r2SCAN gives the RbZn4(BO3)3 (001) surface in P2/c (terminated by half a plane of RbBO over O) an isotropic surface stress f (tensile positive) of 0.5 N/m.
HSE06 gives the (Be_Si–P_Si) defect complex in 4H-SiC an ε(0/-) − Ev of 0.71 eV and an Ec − ε(0/-) of 2.43 eV.
r2SCAN predicts that a dilute P impurity in AlB2-type YB2 in P6/mmm (remark: it replaces B) has an E_sol at the solubility limit of 1.40 eV, a ΔV of 5.2 Å³ per solute atom and a strongest impurity–vacancy binding energy (vacancy on a neighbouring site) of 0.22 eV.
r2SCAN gives the (10-11) surface of LaIr3B2 in P6/mmm (ending in B over LaIr2) an electron work function of 3.29 eV.
r2SCAN gives the CePdGa3 (110) surface in Cmcm (terminated by Ga over 2 Ga) a displacement of surface gallium atoms away from the middle of the slab of -0.06 Å.
r2SCAN with HSE06 band edges gives Cl on O's site in CuNb3O8 in P21/c (site 4e at 0.15 0.07 0.45) (remark: further charges may be stable) a number of unpaired spins in charge state +1 of 0.00 and a number of unpaired spins in charge state 0 of 1.
r2SCAN gives the Mn2CoIn (011) surface in Imm2 (terminated by Mn over Mn and Co and, on the other side, terminated by In over Co) an average surface energy of the two slab faces of 1.43 J/m² and a mean direction-averaged surface stress (tensile positive) of 2.0 N/m.
r2SCAN predicts that the LaMnIrSi2 (103) surface in I-4m2 (terminated by Ir over Si) has an electron work function of 4.05 eV.
HSE06 gives the (v_As–H_i) defect complex in AlAs an ε(2+/0) − Ev of 0.88 eV, an Ec − ε(2+/0) of 1.21 eV, an ε(0/-) − Ev of 1.82 eV, an Ec − ε(0/-) of 0.28 eV, an ε(-/2-) − Ev of 1.86 eV and an Ec − ε(-/2-) of 0.23 eV.
r2SCAN with HSE06 band edges gives H_i in defect chalcopyrite HgAl2Se4 in I-4 an ε(+/-) − Ev of 1.98 eV and an Ec − ε(+/-) of 0.43 eV.
r2SCAN predicts that the ordered Mg0.75Zn0.25O (211) surface in P-43m (terminated by half a plane of Mg2O2 over MgZnO2) has an average surface energy of the two slab faces of 1.87 J/m², a height of occupied surface states above the valence-band maximum (VBM) of 1.00 eV, an unoccupied surface-state depth (Ec − Ess) of 0.22 eV and a mean direction-averaged surface stress (tensile positive) of 1.8 N/m.
r2SCAN predicts that interstitial Sb diffusion in bixbyite Sc2O3 in Ia-3 (+5 charge state) (remark: r2SCAN's barrier changed by +0.54 eV from the smaller supercell to the larger, so it may not be converged in the cell's size) has a 3D migration barrier of 3.21 eV.